Task: estimate the r2SCAN result for NbAl₃ (I4/mmm) (D022 structure, under a constant hydrostatic pressure of 4 GPa, in tension along [001], other stresses relaxed, stress and strain counted from the hydrostatic state) (remark: past the first instability in r2SCAN).
Answer: transverse strain (along [100], at 17.5% tensile strain) -1.5 %, transverse strain (along [100], at 20% tensile strain) -1.6 %, transverse strain (along [100], at 22.5% tensile strain) -1.7 %, transverse strain (along [100], at 25% tensile strain) -1.9 %, transverse strain (along [100], at 27.5% tensile strain) -2.0 % and transverse strain (along [100], at 30% tensile strain) -2.1 %

Task: estimate the r2SCAN result for ZrB₂ (P6/mmm) (AlB2-type structure, in tension along [2-1-10], other stresses relaxed) (remark: past the first instability in r2SCAN).
Answer: transverse strain (perpendicular to the load and to [0001], at 12.5% tensile strain) -0.2 %, transverse strain (perpendicular to the load and to [0001], at 15% tensile strain) -0.2 %, transverse strain (perpendicular to the load and to [0001], at 17.5% tensile strain) -0.3 %, transverse strain (perpendicular to the load and to [0001], at 20% tensile strain) -0.5 %, transverse strain (perpendicular to the load and to [0001], at 22.5% tensile strain) -0.6 % and transverse strain (perpendicular to the load and to [0001], at 25% tensile strain) -0.7 %

Task: estimate the r2SCAN result for an ordered alloy with Os on 1 of 16 Mo sites in Mo (Im-3m) (neutral Mo15Os cell of symmetry Pm-3m, in tension along [100], other stresses relaxed).
Answer: transverse strain (perpendicular to the load and to [010], at 1% tensile strain) -0.3 %, transverse strain (perpendicular to the load and to [010], at 2.5% tensile strain) -0.6 %, transverse strain (perpendicular to the load and to [010], at 5% tensile strain) -1.3 %, transverse strain (perpendicular to the load and to [010], at 7.5% tensile strain) -1.9 %, transverse strain (perpendicular to the load and to [010], at 10% tensile strain) -2.6 % and transverse strain (perpendicular to the load and to [010], at 11.2% tensile strain) -3.0 %

Q: What does PBEsol give for CoFe (Pm3̄m) (in tension along [110], other stresses relaxed) (remark: past the first instability in PBEsol)?
A: The transverse strain (perpendicular to the load and to [001], at 15% tensile strain) is 0.4 %, the transverse strain (perpendicular to the load and to [001], at 17.5% tensile strain) is 0.7 %, the transverse strain (perpendicular to the load and to [001], at 20% tensile strain) is 1.1 %, the transverse strain (perpendicular to the load and to [001], at 22.5% tensile strain) is 1.2 %, the transverse strain (perpendicular to the load and to [001], at 25% tensile strain) is 1.6 % and the transverse strain (perpendicular to the load and to [001], at 27.5% tensile strain) is 2.7 %.

Task: estimate the r2SCAN result for an ordered alloy with selenium at a site fraction x = 1/16 on the germanium sublattice of Ge (Fd3̄m) (neutral Ge15Se cell of symmetry F-43m, in tension along [111], other stresses relaxed).
Answer: transverse strain (perpendicular to the load and to [1-10], at 15% tensile strain) -2.3 %, transverse strain (perpendicular to the load and to [1-10], at 16.2% tensile strain) -2.4 %, transverse strain (perpendicular to the load and to [1-10], at 17.5% tensile strain) -2.5 %, transverse strain (perpendicular to the load and to [1-10], at 20% tensile strain) -2.6 % and transverse strain (perpendicular to the load and to [1-10], at 22.5% tensile strain) -2.7 %

Q: What does r2SCAN give for ZrN (Fm3̄m) (in tension along [110], other stresses relaxed) (remark: past the first instability in r2SCAN)?
A: The transverse strain (perpendicular to the load and to [001], at 22.5% tensile strain) is -5.2 %, the transverse strain (perpendicular to the load and to [001], at 25% tensile strain) is -5.6 %, the transverse strain (perpendicular to the load and to [001], at 27.5% tensile strain) is -6.0 %, the transverse strain (perpendicular to the load and to [001], at 30% tensile strain) is -6.0 %, the transverse strain (perpendicular to the load and to [001], at 32.5% tensile strain) is -5.9 % and the transverse strain (perpendicular to the load and to [001], at 35% tensile strain) is -5.7 %.

Task: estimate the r2SCAN result for TiO₂ (I4₁/amd) (anatase structure, in tension along [100], other stresses relaxed) (remark: past the first instability in r2SCAN).
Answer: transverse strain (along [010], at 20% tensile strain) -2.9 %, transverse strain (along [010], at 22.5% tensile strain) -3.0 %, transverse strain (along [010], at 25% tensile strain) -3.2 % and transverse strain (along [010], at 27.5% tensile strain) -3.3 %

Q: What does r2SCAN give for an ordered alloy with sulfur at a site fraction x = 1/8 on the phosphorus sublattice of InP (F4̄3m) (neutral In8P7S cell of symmetry F-43m, in tension along [111], other stresses relaxed)?
A: The transverse strain (perpendicular to the load and to [1-10], at 13.8% tensile strain) is -2.7 %, the transverse strain (perpendicular to the load and to [1-10], at 14.4% tensile strain) is -2.7 %, the transverse strain (perpendicular to the load and to [1-10], at 14.7% tensile strain) is -2.7 % and the transverse strain (perpendicular to the load and to [1-10], at 15% tensile strain) is -2.7 %.

Q: What does r2SCAN give for Ta (Im3̄m) (in tension along [110], other stresses relaxed) (remark: past the first instability in r2SCAN)?
A: The transverse strain (along [001], at 7.5% tensile strain) is -3.9 %.

Q: What does r2SCAN give for NiAl (Pm3̄m) (in compression along [100], other stresses relaxed) (remark: past the first instability in r2SCAN)?
A: The transverse strain (perpendicular to the load and to [010], at 10% compressive strain) is 4.0 %.

Q: What does r2SCAN give for BaTiO3 (P4mm) (tetragonal perovskite structure, in tension along [101], other stresses relaxed) (remark: in r2SCAN the structure is unstable, or nearly so, even before it's strained; past the peak, where the crystal may have given way)?
A: The transverse strain (perpendicular to the load and to [010], at 12.8% tensile strain) is 3.9 %.

Q: What does r2SCAN give for TaAl₃ (I4/mmm) (D022 structure, in tension along [101], other stresses relaxed)?
A: The transverse strain (perpendicular to the load and to [010], at 1% tensile strain) is -0.1 %, the transverse strain (perpendicular to the load and to [010], at 2.5% tensile strain) is -0.3 %, the transverse strain (perpendicular to the load and to [010], at 5% tensile strain) is -0.5 %, the transverse strain (perpendicular to the load and to [010], at 7.5% tensile strain) is -0.7 %, the transverse strain (perpendicular to the load and to [010], at 10% tensile strain) is -0.8 % and the transverse strain (perpendicular to the load and to [010], at 12.5% tensile strain) is -0.9 %.

Q: What does r2SCAN give for PtSi (Pnma) (MnP-type structure, axes b < a < c, in tension along [010], other stresses relaxed) (remark: in r2SCAN the structure is unstable, or nearly so, even before it's strained)?
A: The transverse strain (along [100], at 15% tensile strain) is -2.1 %, the transverse strain (along [100], at 16.2% tensile strain) is -2.1 % and the transverse strain (along [100], at 17.5% tensile strain) is -1.7 %.

Q: What does r2SCAN give for Ti₂N (P4₂/mnm) (anti-rutile-type structure, in tension along [001], other stresses relaxed)?
A: The transverse strain (along [100], at 15% tensile strain) is -3.0 %, the transverse strain (along [100], at 17.5% tensile strain) is -3.5 %, the transverse strain (along [100], at 20% tensile strain) is -3.9 %, the transverse strain (along [100], at 22.5% tensile strain) is -4.4 %, the transverse strain (along [100], at 25% tensile strain) is -4.8 % and the transverse strain (along [100], at 27.5% tensile strain) is -5.3 %.

Q: What does r2SCAN give for Rh (Fm3̄m) (in tension along [221], other stresses relaxed)?
A: The transverse strain (perpendicular to the load and to [1-10], at 1% tensile strain) is -0.3 %, the transverse strain (perpendicular to the load and to [1-10], at 2.5% tensile strain) is -0.8 %, the transverse strain (perpendicular to the load and to [1-10], at 5% tensile strain) is -1.6 % and the transverse strain (perpendicular to the load and to [1-10], at 7.5% tensile strain) is -2.5 %.

Q: What does r2SCAN give for an ordered alloy with carbon at a site fraction x = 1/8 on the nitrogen sublattice of AlN (P6₃mc) (wurtzite structure, neutral Al8N7C cell of symmetry Cm, in tension along [0001], other stresses relaxed) (remark: the structure may change to another form before the highest stress; the cell distorts with no load, and only one orientation of that was followed)?
A: The transverse strain (perpendicular to the load and to [11-20], at 18.4% tensile strain) is -1.3 %.

Task: estimate the r2SCAN result for Rh₂Si (Pnma) (Co2Si-type structure, axes b < a < c, in tension along [001], other stresses relaxed).
Answer: transverse strain (perpendicular to the load and to [100], at 1% tensile strain) -0.2 %, transverse strain (perpendicular to the load and to [100], at 2.5% tensile strain) -0.5 %, transverse strain (perpendicular to the load and to [100], at 5% tensile strain) -1.2 %, transverse strain (perpendicular to the load and to [100], at 7.5% tensile strain) -2.1 %, transverse strain (perpendicular to the load and to [100], at 10% tensile strain) -3.1 % and transverse strain (perpendicular to the load and to [100], at 12.5% tensile strain) -4.4 %

Task: estimate the r2SCAN result for SiC (F4̄3m) (under a constant hydrostatic tension of 2 GPa, in tension along [100], other stresses relaxed, stress and strain counted from the hydrostatic state).
Answer: transverse strain (along [010], at 1% tensile strain) -0.2 %, transverse strain (along [010], at 2.5% tensile strain) -0.5 %, transverse strain (along [010], at 5% tensile strain) -1.0 %, transverse strain (along [010], at 7.5% tensile strain) -1.4 %, transverse strain (along [010], at 10% tensile strain) -1.7 % and transverse strain (along [010], at 12.5% tensile strain) -1.9 %

Q: What does r2SCAN give for SnO₂ (P4₂/mnm) (rutile-type structure, in tension along [110], other stresses relaxed)?
A: The transverse strain (along [001], at 1% tensile strain) is -0.4 %, the transverse strain (along [001], at 2.5% tensile strain) is -0.9 %, the transverse strain (along [001], at 5% tensile strain) is -1.6 % and the transverse strain (along [001], at 7.5% tensile strain) is -2.2 %.

Q: What does r2SCAN give for ZnO (P6₃mc) (wurtzite structure, under a constant hydrostatic pressure of 8 GPa, in tension along [2-1-10], other stresses relaxed, stress and strain counted from the hydrostatic state)?
A: The transverse strain (along [0001], at 1% tensile strain) is -0.3 %, the transverse strain (along [0001], at 2.5% tensile strain) is -0.8 %, the transverse strain (along [0001], at 5% tensile strain) is -1.7 %, the transverse strain (along [0001], at 7.5% tensile strain) is -2.6 %, the transverse strain (along [0001], at 10% tensile strain) is -3.6 % and the transverse strain (along [0001], at 12.5% tensile strain) is -4.9 %.

Task: estimate the r2SCAN result for an ordered alloy with silicon at a site fraction x = 1/16 on the tungsten sublattice of W (Im3̄m) (neutral W15Si cell of symmetry Pm-3m, in tension along [100], other stresses relaxed).
Answer: transverse strain (perpendicular to the load and to [010], at 14% tensile strain) -4.4 %, transverse strain (perpendicular to the load and to [010], at 15% tensile strain) -4.8 %, transverse strain (perpendicular to the load and to [010], at 16.2% tensile strain) -5.3 % and transverse strain (perpendicular to the load and to [010], at 17.5% tensile strain) -5.8 %

Q: What does r2SCAN give for an ordered alloy with scandium at a site fraction x = 1/16 on the copper sublattice of Cu (Fm3̄m) (neutral Cu15Sc cell of symmetry Im-3m, in tension along [110], other stresses relaxed)?
A: The transverse strain (along [001], at 1% tensile strain) is -0.9 %, the transverse strain (along [001], at 2.5% tensile strain) is -2.2 %, the transverse strain (along [001], at 3.8% tensile strain) is -3.4 %, the transverse strain (along [001], at 4.4% tensile strain) is -4.1 %, the transverse strain (along [001], at 5% tensile strain) is -4.7 % and the transverse strain (along [001], at 6.2% tensile strain) is -6.1 %.

Q: What does r2SCAN give for CoAl (Pm3̄m) (in compression along [100], other stresses relaxed) (remark: run without spin, though a magnetic state lies lower at the highest stress; past the first instability in r2SCAN)?
A: The transverse strain (along [010], at 8% compressive strain) is 2.2 %, the transverse strain (along [010], at 10% compressive strain) is 2.9 %, the transverse strain (along [010], at 12% compressive strain) is 3.5 %, the transverse strain (along [010], at 14% compressive strain) is 4.2 %, the transverse strain (along [010], at 16% compressive strain) is 5.0 % and the transverse strain (along [010], at 18% compressive strain) is 5.8 %.

Q: What does r2SCAN give for RuO₂ (P4₂/mnm) (rutile-type structure, in tension along [110], other stresses relaxed) (remark: run without spin, though a magnetic state lies lower at the highest stress)?
A: The transverse strain (along [001], at 1% tensile strain) is -0.4 % and the transverse strain (along [001], at 2.5% tensile strain) is -0.9 %.

Task: estimate the r²SCAN+rVV10 result for WS₂ (P6₃/mmc) (2H polytype, in tension along [0001], other stresses relaxed).
Answer: transverse strain (perpendicular to the load and to [2-1-10], at 12.5% tensile strain) -0.1 %

Q: What does r2SCAN give for an ordered alloy with Be on 1 of 16 Ru sites in Ru (P63/mmc) (neutral Ru15Be cell of symmetry P-6m2, in tension along [0001], other stresses relaxed) (remark: run without spin, though a magnetic state lies lower at the highest stress)?
A: The transverse strain (perpendicular to the load and to [2-1-10], at 15% tensile strain) is -2.9 % and the transverse strain (perpendicular to the load and to [2-1-10], at 17.5% tensile strain) is -3.3 %.

Q: What does r2SCAN give for SiO2 (P3121) (α-quartz structure, in tension along [2-1-10], other stresses relaxed) (remark: past the first instability in r2SCAN)?
A: The transverse strain (perpendicular to the load and to [01-10], at 27.5% tensile strain) is -10.9 %.

Q: What does r2SCAN give for CdSe (F-43m) (in tension along [110], other stresses relaxed)?
A: The transverse strain (perpendicular to the load and to [001], at 1% tensile strain) is 0.0 %, the transverse strain (perpendicular to the load and to [001], at 2.5% tensile strain) is 0.1 %, the transverse strain (perpendicular to the load and to [001], at 5% tensile strain) is 0.3 %, the transverse strain (perpendicular to the load and to [001], at 7.5% tensile strain) is 0.5 %, the transverse strain (perpendicular to the load and to [001], at 10% tensile strain) is 0.9 % and the transverse strain (perpendicular to the load and to [001], at 12.5% tensile strain) is 1.3 %.

Task: estimate the r2SCAN result for V2AlC (P63/mmc) (MAX-phase structure, in tension along [2-1-10], other stresses relaxed) (remark: run without spin, though a magnetic state lies lower at the highest stress).
Answer: transverse strain (along [0001], at 15% tensile strain) -4.2 % and transverse strain (along [0001], at 17.5% tensile strain) -5.1 %

Task: estimate the r2SCAN result for KTaO₃ (Pm3̄m) (cubic perovskite structure, in tension along [110], other stresses relaxed) (remark: run without spin, though a magnetic state lies lower at the highest stress; past the first instability in r2SCAN).
Answer: transverse strain (perpendicular to the load and to [001], at 45% tensile strain) -4.8 %

Q: What does r2SCAN give for NbN (Fm3̄m) (in compression along [100], other stresses relaxed) (remark: in r2SCAN the structure is unstable, or nearly so, even before it's strained)?
A: The transverse strain (perpendicular to the load and to [010], at 12% compressive strain) is 3.1 %, the transverse strain (perpendicular to the load and to [010], at 14% compressive strain) is 4.0 %, the transverse strain (perpendicular to the load and to [010], at 16% compressive strain) is 4.9 %, the transverse strain (perpendicular to the load and to [010], at 18% compressive strain) is 6.4 %, the transverse strain (perpendicular to the load and to [010], at 20% compressive strain) is 8.1 % and the transverse strain (perpendicular to the load and to [010], at 22% compressive strain) is 9.9 %.

Task: estimate the r2SCAN result for IrAl₃ (P6₃/mmc) (Na3As-type structure, in tension along [10-10], other stresses relaxed).
Answer: transverse strain (perpendicular to the load and to [-12-10], at 1% tensile strain) 0.0 %, transverse strain (perpendicular to the load and to [-12-10], at 2.5% tensile strain) -0.1 %, transverse strain (perpendicular to the load and to [-12-10], at 5% tensile strain) -0.2 %, transverse strain (perpendicular to the load and to [-12-10], at 7.5% tensile strain) -0.3 %, transverse strain (perpendicular to the load and to [-12-10], at 10% tensile strain) -0.3 % and transverse strain (perpendicular to the load and to [-12-10], at 12.5% tensile strain) -0.4 %